Calculated properties

the study of doping limits (r2SCAN, against HSE06's band edges) gives Ba2SeO5 (I4mm, no. 107) a n-type doping limit below the conduction-band bottom of 1.48 eV. the study of doping limits (r2SCAN, against HSE06's band edges) gives PbTa2O6 (Pnma, no. 62) a n-type doping limit below the conduction-band bottom of 0.70 eV and a p-type doping limit above the valence-band top of 0.98 eV. the study of doping limits (r2SCAN, against HSE06's band edges) gives ordered PbSe0.25S0.75 (R-3m, no. 166) a n-type doping limit below the conduction-band bottom of -0.203 eV and a p-type doping limit above the valence-band top of -0.49 eV. the study of doping limits (r2SCAN, against HSE06's band edges) predicts that Li2CdGeS4 (Pmn21) has a n-type doping limit below the conduction-band bottom of 0.86 eV, a p-type doping limit above the valence-band top of 1.02 eV and a higher doping limit of 1.02 eV. the study of doping limits (r2SCAN, against HSE06's band edges) gives ordered Hg0.4Cd0.4Zn0.2Te (I-4m2, no. 119) a n-type doping limit below the conduction-band bottom of -0.27 eV and a p-type doping limit above the valence-band top of -0.22 eV. the study of doping limits (r2SCAN, against HSE06's band edges) predicts that Ag2ZnSnSeS3 (Cm, no. 8) has a n-type doping limit below the conduction-band bottom of 0.132 eV and a p-type doping limit above the valence-band top of -0.01 eV. the study of doping limits (r2SCAN+rVV10, against HSE06's band edges) gives trigonal Te (P3121, no. 152) a n-type doping limit below the conduction-band bottom of -0.128 eV and a p-type doping limit above the valence-band top of -0.62 eV. the study of doping limits (r2SCAN, against HSE06's band edges) gives Ca4AsI5 (C2/m, no. 12) a n-type doping limit below the conduction-band bottom of -0.59 eV and a p-type doping limit above the valence-band top of 0.42 eV. the study of doping limits (r2SCAN+rVV10, against HSE06's band edges) gives CuCd2GaTe4 (Pmn21, no. 31) a n-type doping limit below the conduction-band bottom of 0.624 eV and a p-type doping limit above the valence-band top of 0.11 eV. the study of doping limits (r2SCAN, against HSE06's band edges) gives ordered GaSb0.5P0.5 (P-4m2, no. 115) a n-type doping limit below the conduction-band bottom of -0.42 eV and a p-type doping limit above the valence-band top of -0.92 eV. the study of doping limits (r2SCAN, against HSE06's band edges) gives K3SbSeS3 (Cmc21, no. 36) a n-type doping limit below the conduction-band bottom of 0.702 eV. the study of doping limits (r2SCAN+rVV10, against HSE06's band edges) predicts that SrYCuTe3 (Cmcm) has a n-type doping limit below the conduction-band bottom of 0.44 eV, a p-type doping limit above the valence-band top of -0.23 eV and a higher doping limit of 0.44 eV.